## Sn4CdHgSe2Te4 (C2, monoclinic)
optB86b-vdW results
remark: doubtful: it includes the strain energy of another functional's geometry
mixing energy relative to Sn2HgSeTe2 and Sn2CdSeTe2 in the Imm2 structure: 2.581 meV atom⁻¹